Calculated properties

Si2CN4 [Aea2, No. 41]
functional: GLLB-SC
computed largest energy gap near the Fermi level: 7.235 eV
computed energy separation between the highest filled and lowest empty states: 7.235 eV

Ti3B2 [P4/mbm, No. 127], Zr at the Ti position (12-fold site), on 1 of 18 sublattice sites
functional: r2SCAN meta-GGA
substitutional energy: 0.88 eV

Pd3As [P1, No. 1], Pb at the As position, on 1 of 8 sublattice sites
functional: r2SCAN+SOC
mean density of states in a window of roughly ±0.4 eV centred on EF: 0.426 states/eV per atom

Cs2LiAlCl6 [P-3m1, No. 164]
functional: DFT (PBEsol)
bulk modulus B0: 14 GPa

Sc3Rh [Pnma, No. 62], (100) surface plane, 9.8 Å slab
functional: PET-OMat-S (machine-learned potential)
E_surf: 1.25 J m⁻²

PtNi2CuAl4 [P4mm, No. 99], Zn at the Al position (next to 6 Al and 8 Ni), on 1 of 16 sublattice sites
functional: r2SCAN meta-GGA
mean density of states in a window of roughly ±0.4 eV centred on EF: 0.345 states/eV per atom

Sc3PdAg2 [P4/mmm, No. 123], neutral antisite Pd on the Sc sublattice (14-fold site), periodic cell with 24 atoms
functional: BEEF-vdW
mean density of states in a window of roughly ±0.4 eV centred on EF: 0.914 states/eV per atom

ZrPbO4 [I41md, No. 109], (110) surface plane, 9.8 Å slab
functional: HSE06 hybrid DFT
E_surf: 1.05 J m⁻²

Pt3Ni4 [R3m], (11-20) surface, 5.3 Å film
functional: MEAM (force field)
E_surf: 2.00 J m⁻²

InGaAl4Sb6 [P1, No. 1], neutral vacant Al site (site 4 of 4), periodic cell with 24 atoms
functional: HSE06 hybrid DFT
computed largest energy gap near the Fermi level: 0.721 eV
computed energy separation between the highest filled and lowest empty states: 0.000 eV

Ga2B2P3Sb [P1], Se substituting for P (site 2 of 6), 1 in 12
functional: PBEsol+D3(BJ)
remark: doubtful: it includes the strain energy of another functional's geometry
substitutional energy: 0.92 eV

BaSiTe3 [P-1, No. 2], (100) surface plane, 5.6 Å slab
functional: DFT (PBEsol)
electron affinity (EA): 3.53 eV

PtSSe [P3m1]
functional: optB88-vdW
mean density of states in a window of roughly ±0.4 eV centred on EF: 0.158 states/eV per atom

pyrite-type zinc dioxide, In at the Zn position, on 1 of 16 sublattice sites
functional: DFT (PBEsol)
substitutional energy: 0.12 eV

AuAlS2 [P2/c], (010) surface, 7.1 Å film
functional: HSE06 hybrid DFT
ionisation energy: 5.91 eV

ordered In0.25Al0.75P0.5As0.5 [P1, No. 1], Sb at the P position (next to 3 Al and 1 In), on 1 of 12 sublattice sites
functional: SCAN
remark: doubtful: it includes the strain energy of another functional's geometry
substitutional energy: 1.09 eV

YMnVSi2 [I-4m2]
functional: DFT (PBEsol)
remark: doubtful
unit cell dimension a: 3.821 angstrom
c: 10.69 angstrom
density: 5.340 g/cm3
mean NN distance: 2.517 angstrom
shortest interatomic distance d_min: 2.405 angstrom

Ti5Ru4Zn [P4/mmm]
functional: DFT (PBEsol)
mean density of states in a window of roughly ±0.4 eV centred on EF: 0.368 states/eV per atom

ScFeGe [I4/mmm, No. 139], (100) surface plane, 7.8 Å slab
functional: r2SCAN meta-GGA
mean density of states in a window of roughly ±0.2 eV centred on EF: 0.810 states/eV per atom
spin polarisation near the Fermi level: -12.78 %
maximum atom-resolved spin moment: 2.485 Bohr magnetons

Ti2NbRh3 [P4/mmm, No. 123], neutral vacant Nb site, 24-atom supercell, referenced to the pure elements
functional: rMS-RPBEl
remark: doubtful: it includes the strain energy of another functional's geometry
E_form: 2.24 eV

BaUO4 (barium monouranate) [Pbcm, No. 57], neutral vacant O site (site 2 of 3), periodic cell with 24 atoms
functional: DFT (PBEsol)
maximum change in position of a host atom: 0.221 angstrom

Co2FeSi [Fm-3m, No. 225], Bi at the Fe position, 25% Bi doping
functional: DFT (PBEsol)
mean density of states in a window of roughly ±0.4 eV centred on EF: 0.905 states/eV per atom
spin polarisation near the Fermi level: -51.13 %
net spin magnetic moment per cell: 17.26 Bohr magnetons
maximum atom-resolved spin moment: 2.744 Bohr magnetons

Tl2PtCl4Br2 [I4/mmm, No. 139], (101) surface plane, 5.7 Å slab
functional: r2SCAN+SOC
remark: doubtful: it includes the strain energy of another functional's geometry
E_surf: 0.07 J m⁻²

Ti4TaN4 [I4/m, No. 87], W at the Ti position, on 1 of 16 sublattice sites
functional: SevenNet-0 (machine-learned potential)
substitutional energy: 3.02 eV